near-interfacial V_O in an amorphous Al2O3/SiO2 bilayer, both layers amorphous (at a depth of 2.1 Å in amorphous Al2O3 from interface 1) was studied in r²SCAN (remark: one site in one model; shallow levels aren't counted; a lower structure may be missing), where its preferred charge state for a Fermi level at the valence band top of amorphous Al2O3 equals 2 e and its q at EF = E_CBM of amorphous Al2O3 equals 0.00 e.